According to r2SCAN meta-GGA, Mn2FeSn3 [Cmmm] has a net magnetization of 0.00 μ_B/atom. According to HSE06 with spin–orbit coupling, holes in Rb2Pd3S4 [Fmmm] has a S at carrier concentration 1e+18 cm⁻³ and T = 300 K of 675 uV/K, a S at carrier concentration 1e+19 cm⁻³ and T = 300 K of 477 uV/K, a S at carrier concentration 1e+20 cm⁻³ and T = 300 K of 282 uV/K and a S at carrier concentration 1e+21 cm⁻³ and T = 300 K of 102 uV/K. According to r2SCAN+rVV10, Y4IrTe3 [Cmmm] has a density of states at the Fermi level with spin-orbit coupling of 0.42 per eV per atom. At the HSE06 hybrid DFT level, interstitial Au in amorphous LaAlO3 (remark: this method failed its lab check; a learned potential made the glass) shows a std. dev. of the +2/+1 charge transition level (above VBM, over sites) of 0.17 eV, a std. dev. of the +1/0 charge transition level (above VBM, over sites) of 0.24 eV, a std. dev. of the 0/-1 charge transition level (above VBM, over sites) of 0.19 eV and a std. dev. of the +1/-1 charge transition level (above VBM, over sites) of 0.19 eV. According to r2SCAN with HSE06 band edges, the point defect Cr_i in rhombohedral barium titanate (in the growth that favours it most) (remark: further charges may be stable) has a defect formation energy at the valence band maximum (q = +6) of -7.28 eV, a defect formation energy at the valence band maximum (q = +5) of -6.65 eV, a defect formation energy at the valence band maximum (q = +4) of -5.67 eV, a defect formation energy at the valence band maximum (q = +3) of -4.53 eV and a defect formation energy at the valence band maximum (q = +2) of -2.80 eV. At the r2SCAN meta-GGA level, CrFeRuSi [F-43m] shows an antiferromagnetic-to-paramagnetic transition temperature of 67 K, a mean-field ordering temperature of 91 K, a paramagnetic Curie temperature θp of -416 K, a magnon band width of 198 meV, a speed of the fastest magnons of 34 km s⁻¹ and a lowest magnon propagation speed of 24 km s⁻¹. According to r2SCAN+rVV10, Sr5As3 [P63/mcm] has a barycentre of the filled part of the As 4s band referenced to the valence band edge Ev of -10.04 eV and a barycentre of the filled part of the As 4p band referenced to the valence band edge Ev of -2.00 eV. According to HSE06 with spin–orbit coupling, holes in Cd4ZnO5 [R3m] has a S at carrier concentration 1e+18 cm⁻³ and T = 900 K of 646 uV/K, a S at carrier concentration 1e+19 cm⁻³ and T = 900 K of 590 uV/K, a S at carrier concentration 1e+20 cm⁻³ and T = 900 K of 395 uV/K and a S at carrier concentration 1e+21 cm⁻³ and T = 900 K of 211 uV/K. At the r2SCAN meta-GGA level, Cu4Au2Zn [I4/mmm] shows an EFG Vzz (Au) of 16.4 ×10²¹ V/m² and an electric field gradient asymmetry η at the gold nucleus of 0.41. According to r2SCAN+rVV10, a cubic YIr2 (111)/tetragonal MgF2 (101) stack has a dipole potential step across the interface of 0.57 eV. According to HSE06 hybrid DFT, the point defect Si_Al in BaGaAlTe4 [P4/nbm] has a (+/0) level relative to the valence band maximum of 1.56 eV and a (+/0) level's depth below the conduction band minimum of 0.11 eV. According to DD-RSH-CAM, the point defect V_O in normal spinel magnesium orthotitanate has a (0/-) level's depth below the conduction band minimum of 1.26 eV. According to r2SCAN meta-GGA, UAuSi [P-6m2] has an energy of the lowest plasmon mode of 13.75 eV. At the r2SCAN+rVV10 level, Sr2HgO2At2 [C2/m] shows an EFG Vzz (Hg) of -62.2 ×10²¹ V/m² and an electric field gradient asymmetry η at the mercury nucleus of 0.15. At the r2SCAN+rVV10 level, CsPuAu2Sb2 [P-3m1] shows a centre of gravity of the occupied Au 5d states with respect to the Fermi energy of -4.91 eV, an occupation n_5s per Sb atom of 1.6, a centre of gravity of the occupied Sb 5s states with respect to the Fermi energy of -9.37 eV, an occupation n_5p per Sb atom of 3.8 and a centre of gravity of the occupied Sb 5p states with respect to the Fermi energy of -2.57 eV. At the r2SCAN with spin–orbit coupling level, MnPt6Sn [P4/mmm] shows a magnetic anisotropy constant K of 2.11 MJ/m³, a magnetocrystalline energy of 1.6 meV per magnetic atom, a magnetocrystalline anisotropy field μ₀H_A of 11 T, a magnetic hardness parameter √(K/(μ₀M_s²)) of 3.46 and a theoretical (BH)_max of 44 kJ/m³. According to r2SCAN meta-GGA, the 193Ir Mössbauer spectrum of IrPt2Cu [R-3m] has an Ir quadrupole splitting of 0.77 mm/s, an EFG Vzz (Ir) of 4.99 ×10²¹ V/m² and an electric field gradient asymmetry η at the iridium nucleus of 0.00. At the r2SCAN+U level, EuCu [Pm-3m] shows a magnon stiffness constant D of 103 meV Å² and an exchange stiffness of 6.7 pJ/m. According to r2SCAN with spin–orbit coupling, TiMnSi [P-62m] has a Mn orbital moment for magnetization along the c axis of 0.009 μ_B, an orbital moment per Ti atom (M ∥ a) of -0.011 μ_B and an orbital moment per Mn atom (M ∥ a) of 0.010 μ_B. At the HSE06 hybrid DFT level, the Si_Zr–H_i complex in monoclinic zirconia [P21/c] (remark: some electrons of Si_Zr(-2) may be the host's own; a level of Si_Zr–H_i may be missing) shows an E_bind for n-type limit, EF = Ec (> 0 is attractive) of 0.80 eV. According to r2SCAN meta-GGA, the 193Ir Mössbauer spectrum of Mg6Rh2Ir [P-3m1] has an Ir quadrupole splitting of -0.11 mm/s, an EFG Vzz (Ir) of -0.68 ×10²¹ V/m² and an electric field gradient asymmetry η at the iridium nucleus of 0.00. At the r2SCAN with HSE06 band edges level, the point defect Cl_O in Sr4Nb2O9 [P63/m] (site 12i at 0.08 0.35 0.6) shows a (+/0) level's depth below the conduction band minimum of 1.35 eV and a (0/-) level's depth below the conduction band minimum of 0.97 eV. According to r2SCAN meta-GGA, Li2SeO4·H2O [P21] has a ferroelectric switching barrier (upper bound) of 71.8 meV atom⁻¹, a potential-well depth of the polar phase (upper limit) of 54.2 meV atom⁻¹ and an energy difference ΔE (non-polar reference minus polar structure) of 64.6 meV atom⁻¹. According to HSE06 with spin–orbit coupling, CaTe2 [I4/mcm] has a Seebeck coefficient at zero doping and T = 300 K of 39 uV/K.